Calculated properties

r²SCAN+DMFT at 600 K with no U on the anions, paramagnetic, from the conductivity under 0.5 eV predicts that trigonal N$_{3}$ScTi$_{2}$ (P$\bar{3}$m1) (double counting: following, bands: r2scan, kelvin: 600, wavelength: 633) has a DMFT plasma frequency from the optical conductivity below 0.5 eV of 5.41 eV. r²SCAN+DMFT at 600 K with no U on the anions, paramagnetic, from the conductivity under 0.5 eV predicts that tetragonal O$_{2}$V (I$\bar{4}$m2) (double counting: following, bands: r2scan, kelvin: 600, wavelength: 633) has a DMFT plasma frequency from the optical conductivity below 0.5 eV of 2.03 eV. r²SCAN+DMFT at 600 K with no U on the anions, paramagnetic, from the conductivity under 0.5 eV predicts that NiIrO4 (Cmmm) has a DMFT plasma frequency from the optical conductivity below 0.5 eV of 2.70 eV. r²SCAN+DMFT at 600 K with no U on the anions, paramagnetic, from the conductivity under 0.5 eV predicts that tetragonal LiO$_{2}$Ti (I4$_{1}$/amd) (double counting: following, bands: r2scan, kelvin: 600, wavelength: 633) has a DMFT plasma frequency from the optical conductivity below 0.5 eV of 3.82 eV. r²SCAN+DMFT at 600 K with no U on the anions, paramagnetic, from the conductivity under 0.5 eV predicts that trigonal Nb$_{2}$O$_{6}$Ti (P321) has a DMFT plasma frequency from the optical conductivity below 0.5 eV of 2.94 eV. r²SCAN+DMFT at 600 K with no U on the anions, paramagnetic, from the conductivity under 0.5 eV predicts that orthorhombic GaNi$_{2}$O$_{4}$ (Imma) (double counting: following, bands: r2scan, kelvin: 600, wavelength: 5000) has a DMFT plasma frequency from the optical conductivity below 0.5 eV of 1.74 eV. r²SCAN+DMFT at 600 K with no U on the anions, paramagnetic, from the conductivity under 0.5 eV predicts that orthorhombic NiO$_{3}$Y (double counting: following, bands: r2scan, kelvin: 600, wavelength: 5000) has a DMFT plasma frequency from the optical conductivity below 0.5 eV of 2.49 eV.